DFT results

When the reaction C6H6N* + H2 → aniline + H* at a full inhibitor layer of aniline (bound by aniline + OH* → C6H6N* + H2O; 4.5 per nm²) on amorphous Al2O3 surface bearing 7.2 OH groups per nm² (surface cell area 1.11 nm², p = 10 Pa) is calculated with transition-state theory on HSE06-D3(BJ)//r2SCAN+rVV10 (remark: r2SCAN+rVV10 missed its lab check on layers' densities and losses; one patch of a glass that a learned potential made; the loss may only thin the layer; the slab has a lower form), the log10 of the net rate per site in s⁻¹, ignoring competing reactions (150 °C) is -18.0, the log10 of the net rate per site in s⁻¹, ignoring competing reactions (250 °C) is -14.0, the log10 of the net rate per site in s⁻¹, ignoring competing reactions (350 °C) is -11.3 and the log10 of the net rate per site in s⁻¹, ignoring competing reactions (450 °C) is -9.4.
When the reaction C4H7O2* + H* → nPrCOOH at a full inhibitor layer of butanoic acid (bound by nPrCOOH + NH2* → C4H7O2* + NH3; 4.3 per nm²) on non-crystalline Si3N4 with 4.3 surface NH2 and 4.3 surface NH per square nanometer (simulation cell cross-section 1.16 nm²) is calculated with transition-state theory on rev-vdW-DF2//r2SCAN+rVV10 (remark: r2SCAN+rVV10 missed its lab check on layers' densities and losses; a higher saddle may lie on the way; its edge-sharing tetrahedra may be unusually reactive; one patch of a glass that a learned potential made; the loss may only thin the layer; the slab has a lower form; with estimated vibrations), the log10 of the net rate per site in s⁻¹, ignoring competing reactions (150 °C) is -29.6, the log10 of the net rate per site in s⁻¹, ignoring competing reactions (250 °C) is -20.6, the log10 of the net rate per site in s⁻¹, ignoring competing reactions (350 °C) is -14.4 and the log10 of the net rate per site in s⁻¹, ignoring competing reactions (450 °C) is -10.0.
We ran transition-state theory on rev-vdW-DF2//r2SCAN+rVV10 on the reaction Mo(NMe2)4 → C8H23MoN4* + H* (by C-H scission; Mo(NMe2)4 = tetrakis(dimethylamido)molybdenum) at a full inhibitor layer of (dimethylamino)trimethylsilane (bound by SiMe3(NMe2) → SiC5H14N* + ½ H2; 2.0 per nm²) on bare W(110) slab (surface cell area 1.48 nm², p = 10 Pa) (remark: not checked against measurements; a product has no bond to the surface, and might desorb; an unconfirmed saddle; with estimated vibrations) and found that its log10 of the net rate per site in s⁻¹, ignoring competing reactions (150 °C) is -18.2, its log10 of the net rate per site in s⁻¹, ignoring competing reactions (250 °C) is -15.9 and its log10 of the net rate per site in s⁻¹, ignoring competing reactions (350 °C) is -14.3.
We ran transition-state theory on r2SCAN+rVV10 on the reaction Mo(C6H6)(C6H6·H)* + H2 → MoH(C6H6)* + C6H6·H2 on amorphous SiO2 with 4.1 OH per nm², carrying the product of O-H* + Mo(C6H6)2 → O-Mo(C6H6)(C6H6·H)* (surface cell area 1.45 nm², p = 10 Pa) (remark: not checked against measurements; a lower path may exist; one patch of a glass that a learned potential made; the precursor's own reaction is doubtful; the saddle covers only part of the step; the slab has a lower form) and found that its log10 of the net rate per site in s⁻¹, ignoring competing reactions (150 °C) is -12.3, its log10 of the net rate per site in s⁻¹, ignoring competing reactions (250 °C) is -8.4, its log10 of the net rate per site in s⁻¹, ignoring competing reactions (350 °C) is -5.9 and its log10 of the net rate per site in s⁻¹, ignoring competing reactions (450 °C) is -4.1.
We ran transition-state theory on rev-vdW-DF2//r2SCAN+rVV10 on the reaction Ru(EtCp)(dmpd) → C14H19Ru* + H* (by C-H scission; Ru(EtCp)(dmpd) = (2,4-dimethylpentadienyl)(ethylcyclopentadienyl)ruthenium) at a full inhibitor layer of acetylacetone (enol) (bound by Hacac → C5H7O2* + ½ H2; 2.5 per nm²) on bare Ru(0001) (1.57 nm² cell, gas at 10 Pa) (remark: not checked against measurements; assumes that the H is carried off; the inhibitors move aside, over an unknown barrier; with estimated vibrations) and found that its log10 of the net rate per site in s⁻¹, ignoring competing reactions (150 °C) is -8.8, its log10 of the net rate per site in s⁻¹, ignoring competing reactions (250 °C) is -7.3 and its log10 of the net rate per site in s⁻¹, ignoring competing reactions (350 °C) is -6.3.
We ran transition-state theory on rev-vdW-DF2//r2SCAN+rVV10 on the reaction Hf(NMe2)4 → Hf(NMe2)3* + NMe2* (Hf(NMe2)4 = tetrakis(dimethylamido)hafnium) at a full inhibitor layer of ethanol (bound by EtOH + OH* → C2H5O* + H2O; 3.4 per nm²), less one molecule per cell, on amorphous MoO3 with 4.1 OH per nm² (a model of molybdenum's native oxide) (1.46 nm² cell, gas at 10 Pa) (remark: not checked against measurements; a structure isn't fully relaxed; from a constrained structure, not a true saddle; its electronic state is in doubt; one patch of a glass that a learned potential made; other bonds change too; the product can fall back, so it assumes a further step that takes 1 s; with estimated vibrations) and found that its log10 of the net rate per site in s⁻¹, ignoring competing reactions (150 °C) is 1.4, its log10 of the net rate per site in s⁻¹, ignoring competing reactions (250 °C) is 0.7 and its log10 of the net rate per site in s⁻¹, ignoring competing reactions (350 °C) is -1.8.
We ran transition-state theory on r2SCAN+rVV10 on the reaction Ru(tmm)(CO)3 → Ru(tmm)(CO)2* + CO* (Ru(tmm)(CO)3 = tricarbonyl(trimethylenemethane)ruthenium) at a full inhibitor layer of pivalic acid (bound by tBuCOOH → C5H9O2* + ½ H2; 3.4 per nm²), less one molecule per cell, on bare Cu(111) slab (surface cell area 1.48 nm², p = 10 Pa) (remark: not checked against measurements; an unconfirmed saddle; the inhibitors move aside, over an unknown barrier; the product can fall back, so it assumes a further step that takes 1 s; with estimated vibrations) and found that its log10 of the net rate per site in s⁻¹, ignoring competing reactions (150 °C) is 0.9, its log10 of the net rate per site in s⁻¹, ignoring competing reactions (250 °C) is -1.1 and its log10 of the net rate per site in s⁻¹, ignoring competing reactions (350 °C) is -3.0.
We ran transition-state theory on rev-vdW-DF2//r2SCAN+rVV10 on the reaction C6H13S* + H2O → HexSH + OH* at a full inhibitor layer of hexanethiol (bound by HexSH + OH* → C6H13S* + H2O; 4.2 per nm²) on amorphous HfO2 surface bearing 6.7 OH groups per nm² (surface cell area 1.19 nm², p = 10 Pa) (remark: r2SCAN+rVV10 missed its lab check on layers' densities and losses; one patch of a glass that a learned potential made; the loss may only thin the layer) and found that its log10 of the net rate per site in s⁻¹, ignoring competing reactions (150 °C) is -2.8, its log10 of the net rate per site in s⁻¹, ignoring competing reactions (250 °C) is -1.9, its log10 of the net rate per site in s⁻¹, ignoring competing reactions (350 °C) is -1.3 and its log10 of the net rate per site in s⁻¹, ignoring competing reactions (450 °C) is -0.9.
We ran transition-state theory on optB88-vdW//r2SCAN+rVV10 on the reaction Mo(cht)(CO)3 → Mo(cht)(CO)2* + CO* (Mo(cht)(CO)3 = tricarbonyl(cycloheptatriene)molybdenum) at a full inhibitor layer of acetylacetone (enol) (bound by Hacac → C5H7O2* + ½ H2; 3.3 per nm²), less one molecule per cell, on bare Mo(110) slab (surface cell area 1.54 nm², p = 10 Pa) (remark: not checked against measurements; a higher saddle may lie on the way; a spectator ligand has slipped on or left its metal; no saddle was found; the product can fall back, so it assumes a further step that takes 1 s; the products lie above the transition state; with estimated vibrations) and found that its log10 of the net rate per site in s⁻¹, ignoring competing reactions (150 °C) is -5.0, its log10 of the net rate per site in s⁻¹, ignoring competing reactions (250 °C) is -7.2 and its log10 of the net rate per site in s⁻¹, ignoring competing reactions (350 °C) is -8.7.